compound; symmetry; case; method; remark; result; experiment
Ga5AlN4P2; #156; -; GGA-PBE; -; "lattice parameter along the a axis 3.411 Å; cell parameter along the c axis 17.06 Å"; -
GaAl2P3; #8; point defect Zn_Ga (site 2 of 2), Zn doping level: 12.5%; GGA-PBE; -; "lattice parameter along the a axis 20.22 Å; length of lattice vector b 3.877 Å; cell parameter along the c axis 6.387 Å; average bond length at the dopant site (4 nearest neighbors) 2.381 Å; ΔV_atom/V_atom -0.130 %"; -
ordered W0.25Mo0.75S2; #25; point defect As_S (site 3 of 4), substitution level 1/16; PBE+D3(BJ); -; "lattice parameter along the a axis 3.168 Å; length of lattice vector b 11.93 Å; cell parameter along the c axis 5.484 Å; average bond length at the dopant site (3 nearest neighbors) 2.529 Å; ΔV_atom/V_atom -0.383 %"; -
NiPt15; #229; -; r2SCAN meta-GGA; -; lattice parameter along the a axis 7.843 Å; -
SeS2; C2; -; PBE+D3(BJ); doubtful; "lattice parameter along the a axis 7.576 Å; length of lattice vector b 4.029 Å"; -
marcasite-type FeP2; Pnnm; -; GGA-PBEsol; -; "lattice parameter along the a axis 4.936 Å; length of lattice vector b 5.600 Å; cell parameter along the c axis 2.694 Å; mass density 5.253 g cm⁻³; mean distance to the closest neighbouring atom 2.221 Å; minimum nearest-neighbour distance 2.221 Å"; a = 4.99 Å (oP6, on the paper's own axes), density = 5.12 g/cm³ (X-ray)
RhNiPb4; I422; -; GGA-PBE; -; "lattice parameter along the a axis 6.855 Å; cell parameter along the c axis 5.763 Å; mass density 12.15 g cm⁻³; mean distance to the closest neighbouring atom 2.919 Å; mean separation ⟨d⟩ between nickel and its 10 closest neighbors 2.926 Å"; -
In2GaN3; #156; -; GGA-PBEsol; -; "lattice parameter along the a axis 3.416 Å; cell parameter along the c axis 16.75 Å"; -
Bi2InSbTe6; #8; -; PBE+D3(BJ); -; "lattice parameter along the a axis 7.490 Å; length of lattice vector b 4.324 Å; cell parameter along the c axis 20.03 Å; mass density 7.327 g cm⁻³; mean distance to the closest neighbouring atom 3.038 Å; mean separation ⟨d⟩ between indium and its 6 closest neighbors 3.024 Å"; -
rocksalt lanthanum monoselenide; -; point defect S_Se, substitution level 1/16; GGA-PBE; -; "lattice parameter along the a axis 6.091 Å; average bond length at the dopant site (6 nearest neighbors) 2.967 Å; ΔV_atom/V_atom -0.657 %"; -
Ge4SnSiN8; #160; -; GGA-PBE; -; "lattice parameter along the a axis 5.907 Å; cell parameter along the c axis 14.59 Å"; -
Sn2Si5Ge7; #8; point defect Al_Si (site 3 of 3), substitution level 1/10; r2SCAN meta-GGA; -; "lattice parameter along the a axis 7.002 Å; length of lattice vector b 28.43 Å; cell parameter along the c axis 4.030 Å; average bond length at the dopant site (4 nearest neighbors) 2.490 Å; ΔV_atom/V_atom 0.704 %"; -